DFT results

- Ge4Sb2SeTe5 in #6: HISS+SOC (remark: doubtful: it includes the strain energy of another functional's geometry) alloy formation enthalpy from the P21/m parent compounds Ge2SbSe3 and Ge2SbTe3 -1.097 meV atom⁻¹